Relaxed structures from a DFT study of C on N's site at the threading mixed (a+c) dislocation in AlN (P63mc)

They can include metastable forms and reference structures, such as a clean host or a free molecule. Learned potentials proposed many of the starting structures, and made any amorphous part.

The defect in the dipole's cell (Al336CN335, charge +1), relaxed in r2SCAN:
672
Lattice="18.421 -18.8895 1.8583 18.7425 18.8895 -2.6399 0 0 9.9566" pbc="T T T"
N 22.895 11.651 -1.553
N 16.701 11.761 -1.488
Al 27.521 7.203 -1.38
N 19.826 11.707 -1.439
N 15.284 14.527 -1.395
Al 25.956 9.832 -1.263
N 18.449 14.436 -1.267
N 21.546 14.377 -1.294
Al 13.502 9.952 -1.157
Al 24.444 7.202 -1.075
Al 26.059 4.574 -1.029
Al 15.112 7.213 -1.005
Al 16.654 9.934 -0.953
Al 22.882 9.868 -1.004
Al 24.468 12.507 -1.024
Al 15.136 12.673 -0.955
N 20.366 17.101 -0.991
N 17.267 17.174 -0.985
Al 18.258 7.224 -0.892
Al 21.369 7.206 -0.915
Al 19.787 9.902 -0.902
Al 27.767 2.019 -0.788
Al 16.828 4.522 -0.802
Al 19.948 4.526 -0.773
Al 23.024 4.523 -0.842
Al 18.296 12.612 -0.812
Al 21.406 12.569 -0.834
Al 34.427 1.016 -0.662
Al 24.779 1.849 -0.675
Al 18.662 1.824 -0.58
Al 21.734 1.823 -0.603
Al 16.938 15.347 -0.624
Al 20.059 15.285 -0.593
Al 23.576 -0.883 -0.386
Al 26.652 -0.812 -0.408
Al 18.886 18.013 -0.291
N 32.011 4.796 -0.241
Al 25.453 -3.572 -0.108
Al 9.432 0.448 -0.081
Al 33.478 3.741 -0.051
N 30.405 -4.268 -0.019
Al 6.543 0.769 0.045
N 7.102 4.416 -0.02
Al 28.648 -3.46 0.098
Al 3.484 0.86 0.051
Al 27.194 -6.246 0.186
Al 13.177 -3.686 0.236
N 8.845 7.107 0.301
Al 5.439 3.533 0.382
N 29.03 4.608 0.396
Al 30.361 -6.125 0.545
N 10.378 4.275 0.477
N 27.484 7.212 0.509
N 10.415 9.929 0.457
N 8.717 -4.684 0.634
Al 8.625 3.433 0.598
Al 30.663 3.887 0.616
N 25.921 9.854 0.626
Al 11.771 -6.382 0.715
Al 7.207 6.209 0.698
N 11.97 7.127 0.651
N 7.181 -7.301 0.794
N 24.432 7.197 0.813
N 13.524 9.961 0.761
N 32.581 -1.552 0.851
N 26.066 4.544 0.854
Al 29.064 6.368 0.938
N 15.127 7.204 0.908
N 22.862 9.879 0.889
N 24.421 12.543 0.866
Al 10.269 -9.036 0.99
Al 10.271 -3.89 1.002
Al 32.192 -3.421 1.021
N 13.676 4.417 0.961
Al 10.37 6.129 1.04
N 18.269 7.219 1.013
N 21.37 7.202 0.982
N 16.663 9.942 0.955
N 19.782 9.91 0.998
N 15.149 12.7 0.957
N 27.821 1.941 1.093
N 16.849 4.503 1.106
N 19.968 4.512 1.128
N 23.04 4.508 1.051
Al 27.495 8.981 1.059
N 18.284 12.631 1.091
N 21.376 12.593 1.063
Al 8.749 -6.431 1.207
N 5.817 -4.59 1.161
N 34.44 1.059 1.244
N 24.809 1.824 1.218
Al 11.944 8.981 1.194
N 29.569 -0.533 1.28
N 12.493 1.611 1.324
N 15.597 1.766 1.311
N 18.687 1.806 1.321
N 21.761 1.807 1.295
Al 25.998 6.336 1.324
N 20.009 15.319 1.308
N 16.897 15.371 1.281
Al 27.638 3.745 1.416
Al 13.559 6.264 1.415
Al 24.419 8.975 1.375
Al 13.52 11.794 1.353
N 7.785 -1.981 1.491
N 20.521 -0.905 1.532
N 23.6 -0.901 1.515
N 26.658 -0.842 1.489
C 31.093 2.134 1.452
Al 12.159 3.441 1.536
Al 22.932 6.307 1.545
Al 15.079 9.033 1.453
Al 21.335 8.992 1.549
Al 22.913 11.646 1.535
N 4.713 -1.845 1.593
N 11.311 -1.339 1.627
N 14.346 -0.997 1.633
N 17.435 -0.916 1.568
Al 34.233 -0.776 1.578
Al 24.603 3.633 1.641
Al 16.714 6.322 1.593
Al 19.838 6.319 1.631
Al 18.221 9.024 1.574
Al 16.688 11.744 1.582
Al 19.826 11.693 1.639
N 18.843 18.052 1.606
N 22.334 -14.388 1.705
N 19.229 -14.333 1.721
Al 7.381 -3.763 1.724
N 22.35 -3.618 1.735
Al 15.317 3.586 1.714
Al 15.245 14.484 1.664
N 19.25 -3.61 1.756
N 25.482 -3.595 1.799
Al 31.25 -0.72 1.81
N 9.406 0.48 1.782
Al 18.442 3.62 1.773
Al 21.537 3.616 1.751
Al 18.432 14.4 1.806
Al 21.536 14.352 1.789
Al 18.818 -17.979 1.935
N 16.194 -14.248 1.88
N 20.952 -11.682 1.871
N 24.093 -11.733 1.928
N 22.564 -9.016 1.935
N 20.951 -6.313 1.878
N 24.075 -6.32 1.917
N 16.177 -3.633 1.866
N 6.551 0.809 1.935
N 3.499 0.889 1.95
Al 23.326 0.914 1.935
Al 26.379 0.983 1.859
Al 29.379 1.266 1.854
N 17.866 -11.63 1.976
N 19.45 -8.983 1.961
N 17.855 -6.3 1.964
Al 4.389 -3.655 1.97
N 28.667 -3.465 1.994
Al 14.119 0.834 2.007
Al 17.184 0.9 1.989
Al 20.258 0.909 1.973
N 16.367 -8.962 2.136
N 25.706 -9.022 2.056
N 27.225 -6.256 2.095
N 13.152 -3.763 2.103
Al 33.051 2.082 2.05
Al 17.274 17.127 2.08
Al 20.352 17.07 2.084
Al 20.747 -15.299 2.207
N 14.785 -6.341 2.19
Al 19.013 -1.8 2.208
Al 22.093 -1.803 2.183
Al 25.179 -1.772 2.19
Al 28.252 -1.643 2.169
Al 11.166 0.519 2.17
Al 17.692 -15.249 2.289
N 14.813 -11.565 2.252
Al 15.943 -1.823 2.282
Al 9.476 -1.486 2.324
Al 6.334 -1.027 2.269
Al 3.231 -0.932 2.322
N 5.462 3.567 2.289
Al 22.49 -12.617 2.422
Al 20.818 -4.505 2.379
Al 23.936 -4.501 2.401
Al 12.893 -1.973 2.393
N 30.663 3.525 2.433
Al 19.398 -12.574 2.451
Al 20.999 -9.898 2.513
N 13.28 -8.974 2.464
Al 19.416 -7.192 2.527
Al 22.515 -7.21 2.496
N 30.409 -6.118 2.466
Al 17.745 -4.499 2.455
Al 27.115 -4.414 2.544
N 8.639 3.433 2.487
Al 16.351 -12.511 2.644
Al 17.922 -9.864 2.623
Al 24.117 -9.928 2.555
Al 25.654 -7.194 2.6
N 11.72 -6.352 2.594
Al 8.185 1.59 2.641
Al 5.105 1.737 2.646
Al 2.02 1.8 2.648
N 7.236 6.226 2.607
N 11.749 -11.602 2.702
Al 27.256 -9.942 2.749
Al 16.358 -7.188 2.698
Al 14.72 -4.55 2.656
N 10.144 -3.675 2.773
Al 32.094 4.63 2.808
N 29.051 6.229 2.83
Al 14.87 -9.825 2.891
N 10.217 -9.01 2.871
Al 28.804 -7.113 2.861
N 32.149 -3.383 2.923
N 27.461 8.922 2.945
Al 13.304 -7.207 3.019
Al 7.108 4.374 3.043
N 10.426 6.13 2.962
Al 13.357 -12.408 3.079
N 8.694 -6.379 3.086
Al 11.705 -4.562 3.107
Al 30.431 -4.29 3.058
N 11.98 8.972 3.11
N 25.962 6.294 3.208
Al 11.802 -9.854 3.286
N 27.599 3.668 3.294
N 13.588 6.25 3.325
N 24.386 8.952 3.264
N 13.545 11.81 3.27
N 12.143 3.451 3.429
N 22.902 6.281 3.44
Al 8.817 7.092 3.362
N 15.096 9.033 3.364
N 21.318 8.985 3.446
N 22.896 11.649 3.426
Al 10.269 -7.26 3.459
N 34.213 -0.751 3.469
N 24.568 3.592 3.534
N 16.712 6.309 3.498
N 19.818 6.302 3.531
N 18.219 9.025 3.478
Al 10.388 9.919 3.52
N 19.825 11.707 3.539
N 16.697 11.767 3.492
N 7.281 -3.678 3.591
N 31.285 -0.511 3.612
N 15.298 3.566 3.621
N 21.503 3.586 3.65
Al 10.424 4.3 3.562
Al 29.238 4.47 3.551
Al 27.547 7.168 3.592
N 15.268 14.549 3.587
N 18.414 3.595 3.677
Al 11.953 7.133 3.711
Al 25.964 9.821 3.715
N 18.449 14.435 3.711
N 21.547 14.375 3.684
N 18.828 -17.945 3.835
Al 8.835 -4.638 3.751
N 23.289 0.875 3.835
N 26.359 0.932 3.756
N 29.422 1.259 3.753
Al 13.502 9.955 3.822
Al 7.229 -7.278 3.892
N 4.322 -3.611 3.862
N 14.094 0.798 3.902
N 17.151 0.866 3.888
N 20.22 0.874 3.873
N 33.019 2.057 3.926
Al 26.094 4.565 3.938
Al 24.456 7.196 3.903
Al 32.648 -1.626 3.977
N 11.147 0.549 4.046
Al 13.654 4.457 4.022
Al 15.113 7.214 3.973
Al 16.653 9.938 4.025
Al 22.885 9.865 3.974
Al 24.47 12.503 3.955
Al 15.13 12.685 4.024
N 20.371 17.1 3.986
N 17.28 17.175 3.986
N 20.767 -15.274 4.109
N 18.972 -1.835 4.108
N 22.056 -1.836 4.084
N 25.147 -1.811 4.093
N 28.227 -1.696 4.06
Al 23.039 4.521 4.134
Al 18.259 7.224 4.087
Al 21.373 7.204 4.063
Al 19.789 9.902 4.076
Al 21.407 12.567 4.144
N 17.709 -15.22 4.184
N 15.901 -1.864 4.179
N 9.418 -1.383 4.226
N 6.275 -0.974 4.172
N 3.176 -0.887 4.222
Al 31.314 1.333 4.152
Al 27.81 1.997 4.189
Al 16.83 4.522 4.176
Al 19.953 4.525 4.205
Al 18.296 12.613 4.168
N 19.396 -12.556 4.348
N 22.502 -12.595 4.324
Al 5.832 -4.611 4.257
N 17.701 -4.531 4.349
N 20.788 -4.527 4.279
N 23.921 -4.523 4.308
N 12.873 -2.029 4.273
Al 34.478 0.991 4.317
Al 24.797 1.847 4.3
N 20.992 -9.89 4.413
N 19.39 -7.201 4.423
N 22.506 -7.217 4.4
Al 29.548 -0.519 4.411
Al 12.495 1.675 4.395
Al 15.58 1.795 4.386
Al 18.664 1.824 4.398
Al 21.739 1.823 4.375
Al 20.061 15.285 4.385
Al 16.941 15.352 4.353
N 14.765 -15.066 4.45
N 16.339 -12.484 4.532
N 17.898 -9.857 4.515
N 24.128 -9.922 4.463
N 25.665 -7.205 4.513
N 14.657 -4.59 4.541
N 27.116 -4.446 4.461
N 8.132 1.654 4.532
N 1.974 1.841 4.548
N 5.061 1.784 4.546
Al 17.356 -17.022 4.56
N 16.31 -7.209 4.587
Al 7.734 -2.052 4.589
Al 17.416 -0.893 4.645
Al 20.495 -0.888 4.609
Al 23.57 -0.882 4.594
Al 26.633 -0.814 4.578
N 27.285 -9.949 4.666
Al 4.686 -1.878 4.67
Al 11.281 -1.219 4.722
Al 14.331 -0.955 4.709
N 31.836 4.63 4.685
Al 18.893 18.012 4.688
Al 19.28 -14.366 4.807
Al 22.361 -14.418 4.78
N 14.82 -9.854 4.779
N 28.84 -7.124 4.78
Al 19.232 -3.594 4.835
Al 22.325 -3.602 4.809
N 13.245 -7.245 4.904
Al 25.45 -3.573 4.868
Al 9.432 0.449 4.897
Al 33.436 3.724 4.872
Al 16.3 -14.27 4.995
N 13.294 -12.491 4.951
Al 20.969 -11.694 4.951
Al 24.089 -11.746 4.998
Al 19.46 -8.979 5.044
Al 22.557 -9.014 5.01
Al 17.857 -6.289 5.049
Al 20.94 -6.301 4.956
Al 24.053 -6.308 4.99
N 11.62 -4.647 4.976
N 30.392 -4.261 4.95
Al 16.173 -3.608 4.951
Al 6.544 0.77 5.023
Al 3.487 0.861 5.029
N 7.101 4.416 4.959
Al 17.906 -11.638 5.063
Al 25.685 -9.025 5.124
Al 28.639 -3.473 5.087
N 11.756 -9.906 5.168
Al 16.389 -8.967 5.229
Al 27.192 -6.248 5.164
Al 13.176 -3.688 5.215
N 10.212 -7.303 5.34
Al 14.804 -6.322 5.286
N 8.845 7.107 5.279
Al 14.868 -11.611 5.367
Al 5.438 3.533 5.36
N 10.415 9.929 5.436
Al 30.361 -6.116 5.521
N 10.378 4.274 5.455
N 29.135 4.478 5.453
N 27.499 7.177 5.474
Al 13.322 -8.991 5.557
N 8.717 -4.686 5.612
Al 8.624 3.433 5.576
N 11.971 7.127 5.629
N 25.928 9.842 5.602
Al 11.771 -6.384 5.695
Al 7.206 6.209 5.676
N 13.525 9.963 5.739
Al 11.825 -11.647 5.807
N 7.184 -7.308 5.774
N 26.072 4.538 5.82
N 24.439 7.193 5.791
N 24.424 12.538 5.843
N 32.617 -1.526 5.866
Al 30.695 3.612 5.931
N 13.676 4.417 5.939
Al 29.079 6.308 5.899
N 15.128 7.205 5.886
N 16.663 9.945 5.933
N 22.865 9.877 5.867
N 15.148 12.71 5.935
Al 10.274 -9.042 5.973
Al 10.271 -3.892 5.983
N 23.045 4.506 6.027
Al 10.37 6.129 6.018
N 18.27 7.219 5.991
N 21.373 7.201 5.959
Al 27.502 8.957 6.029
N 19.783 9.911 5.977
N 21.377 12.592 6.041
N 5.818 -4.593 6.139
Al 32.201 -3.372 6.062
N 31.261 1.587 6.11
N 27.818 1.915 6.06
N 16.85 4.503 6.084
N 19.969 4.512 6.106
N 18.284 12.635 6.07
Al 8.751 -6.434 6.186
N 34.472 1.049 6.226
N 24.817 1.82 6.196
Al 11.945 8.981 6.172
N 29.559 -0.602 6.269
N 12.493 1.611 6.303
N 15.597 1.765 6.29
N 18.687 1.806 6.299
N 21.763 1.806 6.273
Al 26.005 6.326 6.302
Al 13.522 11.798 6.331
N 20.01 15.32 6.286
N 16.899 15.382 6.257
Al 27.619 3.709 6.387
Al 13.559 6.264 6.393
Al 15.079 9.034 6.431
Al 24.422 8.971 6.353
N 17.313 -16.991 6.459
N 7.786 -1.981 6.469
N 17.435 -0.917 6.546
N 20.521 -0.906 6.511
N 23.601 -0.903 6.495
N 26.663 -0.855 6.479
Al 12.159 3.441 6.515
Al 22.934 6.306 6.522
Al 21.336 8.992 6.527
Al 22.914 11.644 6.513
N 4.714 -1.846 6.572
N 11.31 -1.34 6.606
N 14.346 -0.998 6.612
Al 34.26 -0.783 6.577
Al 24.605 3.63 6.619
Al 16.714 6.323 6.571
Al 19.839 6.319 6.608
Al 18.221 9.025 6.552
Al 16.687 11.748 6.559
Al 19.826 11.694 6.617
Al 15.249 14.499 6.648
N 18.839 18.053 6.586
N 22.332 -14.388 6.685
N 19.22 -14.336 6.703
Al 7.381 -3.764 6.702
N 19.248 -3.613 6.734
N 22.349 -3.619 6.713
Al 31.312 -0.443 6.674
Al 15.317 3.586 6.693
Al 21.538 3.616 6.728
N 33.401 3.823 6.741
N 16.175 -3.636 6.844
N 25.479 -3.602 6.776
N 9.406 0.48 6.76
Al 29.348 1.197 6.773
Al 18.443 3.62 6.751
Al 18.431 14.405 6.784
Al 21.536 14.353 6.767
Al 18.829 -17.979 6.908
N 16.181 -14.252 6.876
N 20.949 -11.683 6.85
N 24.092 -11.734 6.907
N 19.446 -8.985 6.94
N 22.562 -9.017 6.914
N 17.851 -6.306 6.944
N 20.949 -6.314 6.856
N 24.073 -6.323 6.895
Al 4.389 -3.657 6.948
N 6.552 0.809 6.913
N 3.502 0.89 6.928
Al 23.327 0.913 6.913
Al 26.374 0.966 6.852
N 17.857 -11.634 6.955
N 25.704 -9.024 7.035
N 28.659 -3.488 6.985
Al 14.12 0.833 6.985
Al 17.185 0.9 6.967
Al 20.259 0.908 6.951
Al 33.069 2.046 6.987
N 16.355 -8.979 7.118
N 27.221 -6.262 7.074
N 13.151 -3.766 7.082
Al 11.166 0.519 7.148
Al 17.264 17.137 7.07
Al 20.349 17.071 7.063
Al 20.744 -15.3 7.186
N 14.783 -11.617 7.248
N 14.782 -6.346 7.169
Al 19.013 -1.801 7.187
Al 22.094 -1.804 7.162
Al 25.18 -1.78 7.172
Al 28.273 -1.665 7.175
Al 6.335 -1.028 7.247
Al 17.684 -15.257 7.276
Al 15.942 -1.825 7.261
Al 9.475 -1.484 7.302
Al 3.233 -0.932 7.3
N 5.459 3.567 7.267
Al 19.394 -12.575 7.43
Al 22.488 -12.617 7.4
N 13.274 -8.987 7.44
N 30.41 -6.114 7.445
Al 17.743 -4.503 7.434
Al 20.817 -4.506 7.357
Al 23.934 -4.504 7.38
Al 12.892 -1.975 7.372
Al 20.997 -9.899 7.491
Al 24.116 -9.929 7.534
Al 19.414 -7.194 7.506
Al 22.513 -7.211 7.475
Al 27.108 -4.424 7.526
N 8.638 3.433 7.465
Al 16.347 -12.519 7.635
Al 17.918 -9.868 7.603
Al 25.652 -7.198 7.579
N 11.72 -6.358 7.573
Al 14.719 -4.554 7.635
Al 8.186 1.59 7.62
Al 5.106 1.737 7.625
Al 2.023 1.799 7.628
N 7.234 6.226 7.585
N 11.745 -11.628 7.678
Al 27.256 -9.942 7.727
Al 16.353 -7.199 7.677
Al 28.804 -7.113 7.838
N 10.145 -3.679 7.752
N 30.559 3.604 7.798
N 29.003 6.307 7.783
Al 14.853 -9.855 7.869
N 10.222 -9.023 7.853
N 32.143 -3.361 7.941
Al 32.063 4.679 7.883
N 10.425 6.13 7.94
N 27.448 8.942 7.918
Al 13.309 -12.523 8.031
Al 13.303 -7.218 7.997
Al 30.427 -4.287 8.039
Al 7.107 4.375 8.021
N 8.696 -6.385 8.064
Al 11.705 -4.567 8.085
N 11.98 8.971 8.088
N 25.95 6.302 8.192
N 24.382 8.957 8.243
N 13.547 11.805 8.248
Al 11.804 -9.879 8.266
N 27.525 3.669 8.251
N 13.587 6.25 8.303
Al 8.816 7.092 8.34
N 15.096 9.031 8.342
Al 10.27 -7.269 8.437
N 12.142 3.451 8.407
N 22.895 6.282 8.417
N 21.316 8.986 8.423
N 34.213 -0.732 8.462
N 31.315 -0.308 8.525
N 24.545 3.593 8.513
Al 10.424 4.3 8.54
Al 29.096 4.584 8.49
N 16.711 6.309 8.476
N 19.816 6.302 8.509
N 18.219 9.023 8.456
Al 10.387 9.918 8.498
N 7.282 -3.681 8.568
N 29.316 1.252 8.636
N 15.297 3.566 8.599
N 21.494 3.585 8.627
Al 8.835 -4.643 8.728
N 26.334 0.931 8.744
N 18.411 3.594 8.655
Al 11.953 7.133 8.689
N 18.836 -17.945 8.812
N 4.323 -3.613 8.84
N 23.279 0.872 8.812
Al 7.232 -7.287 8.868
Al 32.583 -1.529 8.909
N 14.093 0.799 8.88
N 17.15 0.866 8.866
N 20.217 0.873 8.851
Al 31.122 1.742 8.862
N 32.982 2.113 8.876
N 11.147 0.549 9.024
Al 13.653 4.457 9
N 20.757 -15.274 9.088
N 18.973 -1.835 9.086
N 22.059 -1.838 9.063
N 25.159 -1.813 9.073
N 28.28 -1.681 9.065
N 17.682 -15.226 9.169
Al 5.833 -4.614 9.235
N 15.902 -1.864 9.157
N 9.418 -1.384 9.204
N 6.275 -0.975 9.15
N 3.175 -0.888 9.2
N 19.39 -12.557 9.325
N 22.499 -12.595 9.302
N 17.702 -4.531 9.327
N 20.789 -4.528 9.257
N 23.922 -4.522 9.287
N 12.874 -2.028 9.251
N 20.991 -9.892 9.391
N 24.127 -9.922 9.441
N 19.389 -7.203 9.402
N 22.506 -7.217 9.378
N 27.12 -4.443 9.442
Al 29.611 -0.449 9.354
Al 12.495 1.675 9.373
Al 15.579 1.795 9.364
N 16.327 -12.496 9.516
N 17.895 -9.862 9.494
N 25.666 -7.204 9.492
N 14.658 -4.589 9.519
N 8.131 1.653 9.511
N 1.969 1.84 9.529
N 5.059 1.784 9.525
Al 17.369 -17.031 9.552
N 27.284 -9.949 9.644
N 16.311 -7.208 9.564
Al 7.734 -2.054 9.567
Al 4.686 -1.879 9.648
Al 17.417 -0.893 9.623
Al 20.496 -0.888 9.587
Al 11.281 -1.218 9.7
Al 14.332 -0.955 9.687
Al 19.266 -14.367 9.785
Al 22.357 -14.418 9.758
N 14.818 -9.847 9.752
N 28.84 -7.125 9.757
Al 19.233 -3.594 9.813
Al 22.326 -3.602 9.788
N 13.276 -12.489 9.906
Al 20.965 -11.695 9.929
N 13.246 -7.242 9.881
Al 20.94 -6.302 9.935
Al 16.174 -3.607 9.929
Al 16.246 -14.29 9.956
Al 24.088 -11.747 9.976
Al 17.898 -11.645 10.044
Al 19.458 -8.981 10.022
Al 22.557 -9.015 9.989
Al 17.858 -6.289 10.027
Al 24.053 -6.308 9.969
N 11.621 -4.645 9.954
N 11.757 -9.894 10.148
Al 25.685 -9.025 10.103
Al 16.388 -8.965 10.204
Al 14.852 -11.605 10.326
N 10.212 -7.297 10.317
Al 14.805 -6.32 10.262
Al 13.323 -8.985 10.536
Al 11.809 -11.634 10.778
N 17.298 -16.989 11.448
